First-principles data

GaAl5N6 (P31m, no. 157), Cd incorporated on the Al sublattice (site 2 of 2), 6.67% Cd; DFT-PBEsol; largest spin moment on one atom: 0.146 μB
TaW3S4Se4 (P3m1), Sb substituting for W (site 1 of 3), 1 in 9; DFT-PBE; density of states within about 0.4 eV of the Fermi level: 0.270 states/eV per atom